Simulation summary

When cubic LiCu (space group Pm-3m, No. 221) is calculated with GGA-PBEsol, the cell volume per atom is 12 A^3/atom.